{"compound": "hexagonal Zr₃Os₃Si₂B (10-12) surface", "space_group": "P-62m", "method": "r2SCAN", "surface formation energy [J m⁻²]": 2.5}
{"compound": "rhombohedral Sb₂As₂Se₃ (0001) surface", "space_group": "R-3m", "method": "r2SCAN+rVV10", "surface formation energy [J m⁻²]": 0.2}
{"compound": "orthorhombic SrRuO₃ (100) surface", "method": "r2SCAN", "surface formation energy [J m⁻²]": 1.3}
{"compound": "rhombohedral LiCrO₃ (lithium chromium oxide)", "space_group": "R3c", "system": "(11-20) face", "method": "r2SCAN", "surface formation energy [J m⁻²]": 0.3}